DFT results

S-doped Σ9 (114)[1-10] symmetric tilt grain boundary of fcc Rh (Γ = 1/1.23 atoms/nm²) was studied in r²SCAN (remark: this method missed its lab check), where its ΔE<sub>seg</sub> for the most stable segregation site, bulk Rh substitutional reference (negative = attractive) equals -1.01 eV.